amorphous SiO2 (4.1 OH/nm²), etch step (*O)2SiF2 + HF(g) + NH3(g) → (*O)SiF3 + *OH + NH3(g) (HF breaking the Si-O back bond, with NH3 as the proton's relay; once the site has reacted with 1 HF), Si site with initial d(Si–F) = 1.57, 1.57 Å and d(Si–O) = 1.61, 1.61 Å, 1.45 nm² supercell | HSE06-D3(BJ)//r²SCAN+rVV10 (remark: not checked against measurements; a proton is already shared or passed in the adsorbed state; one patch of a glass that a learned potential made; one site of one small amorphous model; the surface is metastable, as it has a lower form) | initial-state coadsorption energy E_coads for both molecules (negative values indicate binding): -1.55 eV
bare Cu(100), one impact of a neutral 25 eV Ar atom, incident along the normal, aimed at a point 0.1 Å from the highest Cu atom, on a line that passes 0.10 Å from Cu at the top and 1.69 Å from Cu 1.8 Å below the top, slab at 0 K, at the moment of the greatest force on the projectile | r²SCAN+rVV10 on r²SCAN geometries (remark: not checked against measurements; one trajectory, not a mean) | potential energy with respect to the substrate at rest and the projectile at infinite separation: 15.84 eV
single oxygen vacancy near the interface between (100)-oriented orthorhombic Hf0.5Zr0.5O2 and the amorphous Al2O3 beneath it, 2.1 Å into the orthorhombic Hf0.5Zr0.5O2 layer from interface 1, coordinated by 2 Hf plus 1 Zr | HSE06 (remark: one site in one model; this method missed its lab check; includes rebonding) | mass-weighted atomic displacement on charge capture or emission, ΔQ (0/-2): 6.9 amu^½ Å
Al2O3(0001) (α phase, clean surface), F atom (bonded to Si) of intact adsorbed SiF2, coverage 0.73 × 10¹⁴ cm⁻² | PBEsol ΔSCF on r²SCAN+rVV10 geometries (remark: not checked against measurements; partly dissociated, with a bond stretched by over 18%; at best metastable, as a reacted form is lower) | ΔBE(F 1s) vs. F bonded to Si in SiF2(g): -2.39 eV
wurtzite aluminum nitride (space group No. 186), complex of a N vacancy and Ge incorporated on the Al sublattice, charge -1, spin 1/2, about Cs symmetry, nucleus: N with 3 Al at 1.87 to 1.90 Å and 1 Ge at 2.01 Å, 4.37 Å from the atom with the most spin, mean of 2 alike | r²SCAN on HSE06 geometries (remark: this charge is never the stable one; in a test radical the isotropic part was over 25% off the all-electron value) | isotropic hyperfine parameter A_iso of ¹⁴N: 12.5 MHz | axial part b of the ¹⁴N hyperfine interaction (A∥ = a_iso + 2b): 1.30 MHz
monoclinic hafnium oxide (space group No. 14), complex of a Li interstitial defect and Sc incorporated on the Hf sublattice, charge +1, spin 1/2, about C1 symmetry, nucleus: Li with 5 O at 1.83 to 2.14 Å, 1 Sc at 2.43 Å and 2 Hf at 2.66 to 2.81 Å, part of the defect, 2.14 Å from the atom with the most spin | r²SCAN on HSE06 geometries | isotropic HFCC of ⁷Li: -3.19 MHz | ⁷Li dipolar hyperfine coupling T (A∥ = a_iso + 2T): 1.69 MHz | e²qQ/h for ⁷Li: 0.20 MHz | local spin population from Voronoi analysis: -0.004 electrons
the reaction HCOOH* → HCO* + OH* on Mo(321) precovered with 9.0 CO per nm², 1.11 nm² cell | RPBE//rev-vdW-DF2 (remark: the surface itself rearranges; the layer has a lower arrangement that the search missed; the barrier may be too high, as the path starts above the reactants' lowest state; the layer rearranges into a higher form than its reference, and a lower one may exist; the search may have missed a lower arrangement of the layer) | activation energy from the adsorbed reactant: 0.28 eV
H interstitial near the Si3N4/GaN(1-100) interface, distance 2.2 Å into GaN from interface 2, bonding: 1 N at q = +1, 3 Ga at q = -1 | HISS (remark: one site in one model; its rebonding leaves an atom further out short of a bond; the same calculation in HSE06 missed its lab check) | ε(+1/-1) − E_VBM, GaN: 3.50 eV
a-In-W-O (In:W = 14:1) containing an H_i defect, EF at the CBM, referenced to ½H2 | r²SCAN (remark: a learned potential made the glass; not checked against measurements; single trapped electrons weren't searched, and may be lower in hybrids) | root-mean-square deviation of the formation energy from its site average, charge +1: 0.22 eV | SD over sites of the formation energy E_f in the -1 charge state (non-hydride configurations excluded at -1): 0.27 eV
an adatom of H on free-standing monolayer TiS3 | HSE06 (remark: the same atoms are lower as another defect; such sites, shapes and spins missed their lab check) | total spin moment, charge state +1: 0.0 μB | nearest-neighbour H–S distance in charge state +1: 1.35 Å | height of the H atom above the outermost atomic plane (q = +1): 1.69 Å | net atomic charge of H from Bader analysis, charge state +1: 0.04 e | total spin moment, charge state 0: 1 μB | nearest-neighbour H–S distance in charge state 0: 1.35 Å
reaction cyclo[CH(Si)CHCHCHCH]* → (Cp)* + Si* on Si-terminated HfSi(210) (axes b < c < a) | r²SCAN+rVV10//rev-vdW-DF2 (remark: the same calculation in rev-vdW-DF2 missed its lab check; the barrier may be too low, as DFT didn't follow the whole path) | activation energy from the adsorbed reactant: 0.27 eV
Si–O bond cleavage in SiF3-OSi(OH)F2 (a cluster model of SiO2) by H3PO4 in aqueous solution, 3 extra explicit H2O, [etchant] = 1 M, associative pathway | LC-ωPBE-D3(BJ)/SMD//B3LYP-D4 (remark: this method missed its lab check) | ΔG(separated reactants → adduct Int2) at 25 °C: 2.0 kJ mol⁻¹ | ΔG of the product complex vs. separated reactants (25 °C): 16.1 kJ mol⁻¹
zinc-blende gallium antimonide (space group No. 216), Nb incorporated on the Ga sublattice | r²SCAN+rVV10 (remark: the spin is unsure) | number of unpaired electrons in the 0 charge state: 2 | Nb site-projected magnetic moment inside the PAW augmentation sphere, defect charge 0: 1.37 μB
diamond cubic silicon (space group No. 227), complex of a Li interstitial defect and the vacancy, charge +1, spin 1, about C3v symmetry, nucleus: Si with 4 Si at 2.36 Å, 5.82 Å from the atom with the most spin, mean of 3 alike | HSE06 (remark: the isotropic part lacks core polarization) | ²⁹Si isotropic hyperfine coupling constant: -4.53 MHz | anisotropic part b of the silicon-29 hyperfine interaction (where A∥ = a + 2b): -0.98 MHz
the gas-phase ligand exchange TaBr5 + GeH4 → TaHBr4 + GeH3Br | CCSD(T)//ωB97X-D3(BJ) (remark: not checked against measurements) | enthalpy of reaction at 298 K: 43.8 kJ mol⁻¹
protonolysis reaction Nb(CH3)3Cl2(g) + HI(g) → Nb(CH3)3ClI(g) + HCl(g) | PW6B95-D3(BJ)//ωB97X-D3(BJ) (remark: the same calculation in ωB97M-V missed its lab check on activation energies) | Δ‡H at 298 K (singlet PES, referenced to separated reactants): 47.0 kJ mol⁻¹
ScAl (space group No. 221), Os incorporated on the Sc sublattice, Δμi ≤ 0 and vacancy E_f ≥ 0 as the only bounds on the rich limits, no limits from other compounds | PBEsol on r²SCAN geometries (remark: not checked against measurements) | solution energy of Os under Sc-rich conditions, relative to bulk Os: 1.25 eV | solution energy of Os under Al-rich conditions, relative to bulk Os: 0.31 eV
reaction of the silicon oxynitride model cluster Si(OSiH3)3-NHSiH3 with aqueous H2F3⁻ to break the Si–N bond, 3 extra explicit H2O, [etchant] = 1 M, associative pathway | B3LYP-D4/C-PCM (remark: this method missed its lab check; ωB97M-V's Si-N barriers are far below those from measured etch rates) | Gibbs free energy increase at 25 °C between the two points that define the ωB97M-V barrier: 66.9 kJ mol⁻¹
NbB2 (space group P6/mmm), Ca migration by the vacancy mechanism, on Nb's site, paired with a vacancy of Nb | RPBE on r²SCAN geometries (remark: the same calculation in r2SCAN missed its lab check) | activation energy of diffusion at a fixed vacancy concentration: 6.00 eV
hydrogenated amorphous silicon carbonitride (SiCN:H) with 21% H (modelled as Si46N32C26H28), reaction Si-H + HBr → Si-Br + H2 of one molecule with one Si-H bond, mean over 3 typical bonds | r²SCAN on r²SCAN+rVV10 geometries (remark: barely checked against measurements; the glass is a bond-switching model; this glass's gap and easiest reactions may be those of defects; probably about 0.2 eV too low, to judge by coupled cluster on molecules; many such bonds gave no path) | energy of the activated complex relative to the free gas and the bare glass: 1.66 eV | reaction barrier measured from the molecule's most stable state beside the bond: 0.66 eV
2H-tungsten diselenide, Se vacancy, total spin moment of 0 μB in the 0 charge state and 1 μB in the -1 charge state | DD-r²SCAN (remark: such values missed their lab check) | full width at half maximum of the emission band at 0 K for electron capture at charge 0: 0.10 eV | FWHM at 0 K of the luminescence from hole capture by a centre of charge -1: 0.09 eV
reaction HCHO* → HCO* + H* on Ru(0001) precovered with 1.3 DMPD per nm², 1.59 nm² cell, dmpd: 2,4-dimethylpentadienyl | optB88-vdW//rev-vdW-DF2 (remark: not checked against measurements; an adsorbed state may be short-lived) | reaction energy for separately adsorbed reactants and products: -0.27 eV
S/Ag(111) with 1.2 S atoms nm⁻² adsorbed on the originally clean surface, reaction S(g) → S(surface), 0.86 nm² slab cell | r²SCAN+rVV10 (remark: this method missed its lab check) | mean reaction energy between zero coverage and this coverage: -3.93 eV
the aqueous oxidation of the Ge-Ge bond of GeH2(GeH3)-GeH3 (a cluster model of germanium) by H2O2, 6 further explicit waters, etchant at 1 mol/L, one-step oxidation | r²SCAN-D4/SMD//B3LYP-D4 (remark: this method missed its lab check) | complexation free energy at 25 °C (reactant complex minus separated reactants): 25.8 kJ mol⁻¹ | ΔG‡ relative to separated reactants for 2 Ge-O bonds forming, Ge-Ge bond breaking and O-O bond breaking, 25 °C: 135.5 kJ mol⁻¹ | ΔG of the product complex vs. separated reactants (25 °C): -318.7 kJ mol⁻¹
HF2⁻-mediated Si–O bond scission in the SiO2 model cluster Si(OH)2F-OSiH3 in water, 4 extra explicit H2O, [etchant] = 1 M, associative pathway | ωB97M-V/SMD//B3LYP-D4 (remark: this method missed its lab check) | Gibbs energy of activation at 25 °C taken as the largest increase from the reactants or any preceding minimum: 28.9 kJ mol⁻¹ | log10 of the Eyring rate constant per bond (s⁻¹) at 25 °C and 1 M etchant: 7.7 | base-10 logarithm of the second-order rate constant per bond in L/(mol·s) from the Eyring equation at 25 °C and infinite dilution: 7.7
MgZnSe2 (space group No. 115), Na incorporated on the Zn sublattice, ordered alloy | r²SCAN+rVV10 | nearest-neighbour Na–Se distance, charge state 0: 2.69 Å | Na off-site displacement, q = 0: 0.03 Å
amorphous gallium zinc oxide with an atomic Ga:Zn ratio of 5:1, Zn atom (with a share of the trapped electrons; neighbours O at 2.00, 2.08 and 2.18 Å; nearest metal Ga at 2.51 Å; 2.6 Å from the defect) at interstitial H (charge -1; as a hydroxyl; nearest metals Ga at 2.4 Å, Ga at 2.6 Å, Zn at 2.6 Å, Ga at 2.7 Å and Zn at 2.9 Å) | r²SCAN ΔSCF (remark: not checked against measurements; a learned potential made the glass; metals trap two of the electrons; includes a lasting rearrangement of the glass; without the cell's charged background, about 0.2 eV higher per unit of positive charge) | Zn 2p core-level binding energy shift relative to the Zn average in the defect-free film: 0.76 eV
Si/Nb(110), lowest-energy site at a coverage of 1.6 Si/nm² | rev-vdW-DF2 | lowest of the three Si normal-mode frequencies in a rigid host: 143 1/cm | Si vibrational frequency (second highest of three modes, frozen lattice): 263 1/cm | largest of the three silicon vibration frequencies in the rigid-lattice approximation: 284 1/cm
amorphous indium gallium oxide with an atomic In:Ga ratio of 2:1, O atom (neighbours Ga at 1.99 Å (which has 4 O), In at 2.16 Å (5 O), In at 2.20 Å (5 O), In at 2.28 Å (4 O); 3.99 Å from the defect) at an O vacancy (charge 0; the missing O was bonded to 3 In; nearest metals In at 1.7 Å, In at 2.0 Å, In at 2.2 Å, In at 3.2 Å and In at 3.3 Å) | LAK with a full core hole on r²SCAN geometries (remark: such values missed their lab check; a learned potential made the glass) | ΔE_onset (O K-edge XAS, relative to the same atom without the defect): 0.60 eV | defect-induced shift of the same atom's O K-edge absorption centroid: -0.02 eV
Ni(CO)2* → Ni(CO)* + CO* on Ni-precovered, Si-terminated NiSi2(111) (15.6 Ni/nm²), slab cell with a surface area of 1.15 nm² | optB88-vdW//rev-vdW-DF2 (remark: the same calculation in rev-vdW-DF2 missed its lab check on clean surfaces' barriers) | activation energy from the adsorbed reactant: 0.63 eV | reverse reaction barrier with respect to separately adsorbed products: 0.46 eV | transition-state energy relative to that on the clean surface, both referenced to the gas phase: -0.65 eV
W on Ti's site in amorphous TiB2, mean over sites | RPBE on r²SCAN geometries (remark: not checked against measurements; a learned potential made the glass) | substitution energy with bulk W and bulk Ti as reference states: 1.19 eV
monoclinic ZrO2 (space group P21/c), Mo on Zr's site, charge 0, spin 1, about C1 symmetry, nucleus: Zr with 7 O at 2.06 to 2.26 Å, 3.45 Å from the atom with the most spin | HSE06 (remark: hardly checked against measurements for such a metal; the isotropic part is numerically unsure by about 3 MHz; the isotropic part lacks core polarization) | isotropic hyperfine parameter a for zirconium-91: -4.50 MHz